DFT results

compound; space group; case; theory; remark; result
CdHg2S3; Imm2; (100) surface, 10.4 Å film; Stillinger-Weber (force field); -; surface energy γ 0.75 J m⁻²
hexagonal Sc3PtZn3Si2(10-10) surface; P-62m; thickness t = 5.6 Å; HSE06 hybrid DFT; doubtful; E_vac − EF 3.50 eV
monoclinic Mg3Cd3S4Te2; Pm; -; MVS; -; "calculated largest Eg near the Fermi energy 2.058 eV; calculated energy separation between the highest filled and lowest empty states 2.058 eV"
Nb8AsP7; Amm2; Se substituting for P (site 4 of 5), 1 in 14; GGA-PBEsol; -; substitutional energy 0.56 eV